Simulation summary

[hybrid DFT (HSE06)] HfSiO4 [I41/amd], Ge on Hf's site, in its lowest form at each charge (remark: not checked against measurements): V_rel (q = +1, E_F = VBM) = -7.4 Å^3, V_rel (q = +1, E_F = CBM) = -3.4 Å^3
[DFT (r2SCAN)] baddeleyite (zirconium dioxide), O vacancy, lowest-energy configuration for each charge state (remark: not checked against measurements): V_rel (q = 0) = -1.1 Å^3, dE_f/dε for biaxial strain in the (001) plane, tension positive, q = 0 = -12 meV/%, strain derivative of the defect formation energy under uniaxial tension along [100], charge state 0 = -1 meV/%
[RPBE] CsCl-type ruthenium aluminide, Be-for-Al substitution (remark: not checked against measurements): trace of the relaxation volume tensor = -4.8 Å^3, dE_f/dε for biaxial strain in the (001) plane, tension positive = 62 meV/%, strain derivative of the defect formation energy under uniaxial tension along [100] = 21 meV/%
[DFT (r2SCAN)] 4H-silicon carbide, B-for-C substitution paired with a F-for-C substitution, lowest-energy configuration for each charge state (remark: not checked against measurements): V_rel (q = +2, E_F = VBM) = 9.5 Å^3, V_rel (q = +2, E_F = CBM) = 10.2 Å^3, strain derivative of the defect formation energy, dE_f/dε, for biaxial tension in the (001) plane, q = +2, E_F at the VBM = -353 meV/%, dE_f/dε for uniaxial stress ∥ [100] (ε > 0 in tension, q = +2, E_F = E_VBM, min. over orientations) = -146 meV/%, formation energy change per unit tensile strain under [100] uniaxial stress, highest value over orientations, q = +2, E_F at the valence band maximum = -132 meV/%
[r2SCAN (VASP)] C (carbon) [Fd-3m, #227], tin replacing carbon at the intrinsic stacking fault on the (111) plane, defect charge of 0: relaxation volume Ω_rel in the bulk-like region distant from the fault = 17.1 Å^3
[DFT (r2SCAN)] wurtzite aluminum nitride [P6_3mc, #186], Mg interstitial defect, minimum-energy geometry along the jump path (remark: a rival form or path lies close; not checked against measurements): V_rel (q = +2, E_F = VBM) = 9.8 Å^3, V_rel (q = +2, E_F = CBM) = 23.3 Å^3
[DD-r2SCAN] silicon-I, Y interstitial defect, lowest-energy configuration for each charge state: V_rel (q = +3, E_F = VBM) = 28.2 Å^3, V_rel (q = +3, E_F = CBM) = 20.0 Å^3, strain derivative of the defect formation energy, dE_f/dε, for biaxial tension in the (001) plane, q = +3, E_F at the VBM = -220 meV/%, slope of defect formation energy vs. tensile strain, uniaxial stress along [110], charge +3, Fermi level at the valence band edge = -103 meV/%
[hybrid DFT (HSE06)] β-Si3N4 [P63/m], interstitial O, in its lowest form at each charge (remark: a doubtful state; not checked against measurements): V_rel (q = -2, E_F = VBM) = 3.8 Å^3, V_rel (q = -2, E_F = CBM) = -0.7 Å^3, strain derivative of the defect formation energy, dE_f/dε, for biaxial tension in the (001) plane, q = -2, E_F at the VBM = -133 meV/%, dE_f/dε for uniaxial stress ∥ [100] (ε > 0 in tension, q = -2, E_F = E_VBM, min. over orientations) = -145 meV/%, formation energy change per unit tensile strain under [100] uniaxial stress, highest value over orientations, q = -2, E_F at the valence band maximum = 70 meV/%
[hybrid DFT (HSE06)] wurtzite GaN [P63mc], interstitial W, in the lowest form on its migration path (remark: a rival form or path lies close; not checked against measurements): V_rel (q = +2, E_F = VBM) = 23.0 Å^3, V_rel (q = +2, E_F = CBM) = 35.2 Å^3
[DFT (r2SCAN)] Ir (iridium) [Fm-3m, #225], substitutional Ta dopant: relaxation volume V_rel calculated with a supercell of 216 lattice sites = 3.0 Å^3, nearest defect atom–Ir distance = 2.72 angstrom, Bader charge of the Ta defect atom = 1.77 e
[DFT (r2SCAN)] TiSi (titanium monosilicide) [Pnma, #62], Si vacancy: relaxation volume V_rel calculated with a supercell of 96 lattice sites = -3.4 Å^3
[hybrid DFT (HSE06)] HfO2 (hafnia) [Pca2_1, #29], Si interstitial defect, minimum-energy geometry along the jump path (remark: a rival form or path lies close; not checked against measurements): V_rel (q = 0) = 13.0 Å^3
[DFT (r2SCAN)] NiAl (nickel monoaluminide) [Pm-3m, #221], Ar interstitial defect, lowest-energy site, Ar coordinated by 4 Ni and 2 Al (remark: rough, from a coarse k-mesh): trace of the relaxation volume tensor = 29.3 Å^3
[DFT (r2SCAN)] W (tungsten) [Im-3m, #229], P interstitial defect, lowest-energy site, P coordinated by 6 W (remark: rough, from a coarse k-mesh): trace of the relaxation volume tensor = 19.0 Å^3
[RPBE] MnP-type nickel monosilicide [Pnma, #62], Pd-for-Ni substitution paired with a Ni vacancy, minimum-energy geometry along the jump path (remark: a rival form or path lies close; not checked against measurements): trace of the relaxation volume tensor = 0.9 Å^3
[hybrid DFT (HSE06)] InGaZnO4 (IGZO) [P2/m, #10], Si-for-Ga substitution paired with an O interstitial, chemically ordered cations, lowest-energy relaxed structure in each charge state (remark: not checked against measurements): V_rel (q = -1, E_F = VBM) = 1.9 Å^3, V_rel (q = -1, E_F = CBM) = -1.8 Å^3, strain derivative of the defect formation energy, dE_f/dε, for biaxial tension in the (001) plane, q = -1, E_F at the VBM = -201 meV/%, slope of defect formation energy vs. tensile strain, uniaxial stress along [100], charge -1, Fermi level at the valence band edge = -38 meV/%
[DFT (r2SCAN)] ordered Hf0.5Zr0.5O2 [Pc, #7], oxygen divacancy, atomically ordered alloy, global-minimum geometry for each charge state q (remark: not checked against measurements): V_rel (q = -2, E_F = VBM) = 0.2 Å^3, V_rel (q = -2, E_F = CBM) = -4.0 Å^3, strain derivative of the defect formation energy, dE_f/dε, for biaxial tension in the (001) plane, q = -2, E_F at the VBM = 45 meV/%, slope of defect formation energy vs. tensile strain, uniaxial stress along [100], charge -2, Fermi level at the valence band edge = 93 meV/%
[DFT (PBEsol)] bixbyite indium(III) oxide [Ia-3, #206], Cu interstitial defect, minimum-energy geometry along the jump path (remark: not checked against measurements): V_rel (q = +1, E_F = VBM) = 11.7 Å^3, V_rel (q = +1, E_F = CBM) = 17.0 Å^3
[DFT (r2SCAN)] α-quartz SiO2 [P3221], F on O's site next to P on Si's site, in its lowest form at each charge (remark: not checked against measurements): V_rel (q = 0) = 19.1 Å^3, dE_f/dε for biaxial strain in the (001) plane, tension positive, q = 0 = -96 meV/%, minimum ∂E_form/∂ε over orientations, uniaxial tension along [100] with lateral relaxation, charge state 0 = -50 meV/%, maximum ∂E_form/∂ε over orientations, uniaxial tension along [100] with lateral relaxation, charge state 0 = -21 meV/%
[DFT (r2SCAN)] Ru [P63/mmc], P trapped at a vacancy, P next to 12 Ru (remark: rough, from a coarse k-mesh): trace of the relaxation volume tensor = -1.3 Å^3
[hybrid DFT (HSE06)] zinc-blende Si0.5Ge0.5 [F-43m, #216], vanadium interstitial defect, atomically ordered alloy, global-minimum geometry for each charge state q (remark: not checked against measurements): V_rel (q = +2, E_F = VBM) = 10.8 Å^3, V_rel (q = +2, E_F = CBM) = 5.2 Å^3, strain derivative of the defect formation energy, dE_f/dε, for biaxial tension in the (001) plane, q = +2, E_F at the VBM = -74 meV/%, slope of defect formation energy vs. tensile strain, uniaxial stress along [110], charge +2, Fermi level at the valence band edge = -36 meV/%
[DFT (r2SCAN)] CoSi2 (cobalt disilicide) [Fm-3m, #225], Al interstitial defect: relaxation volume V_rel calculated with a supercell of 192 lattice sites = 9.3 Å^3, nearest defect atom–Si distance = 2.47 angstrom, Bader charge of the Al defect atom = 2.38 e
[DFT (r2SCAN)] Al3Zr (zirconium trialuminide) [I4/mmm, #139], Ru-for-Zr substitution, Strukturbericht D0_23: relaxation volume V_rel calculated with a supercell of 200 lattice sites = -9.5 Å^3, nearest defect atom–Al distance = 2.51 angstrom, off-centre displacement of the Ru defect atom from its site = 0.44 angstrom, Bader charge of the Ru defect atom = -2.56 e
[DFT (r2SCAN)] B1 magnesium oxide, B-for-Mg substitution, lowest-energy configuration for each charge state (remark: not checked against measurements): V_rel (q = +1, E_F = VBM) = 3.3 Å^3, V_rel (q = +1, E_F = CBM) = 13.1 Å^3, strain derivative of the defect formation energy, dE_f/dε, for biaxial tension in the (001) plane, q = +1, E_F at the VBM = -48 meV/%, dE_f/dε for uniaxial stress ∥ [110] (ε > 0 in tension, q = +1, E_F = E_VBM, min. over orientations) = -44 meV/%, formation energy change per unit tensile strain under [110] uniaxial stress, highest value over orientations, q = +1, E_F at the valence band maximum = -1 meV/%